Crystal	Symmetry	Case	Functional	Remark	Surface energy [J/m^2]
lead cadmium tin sulfide (Pb3CdSnS5)	R3m, #160	(11-20) slab, 6.1-Å-thick slab	r²SCAN	-	0.45
tantalum rhodium phosphide (TaRhP)	Pnma, #62	(001) slab, 10.7-Å-thick slab	HISS	doubtful: it includes the strain energy of another functional's geometry	2.52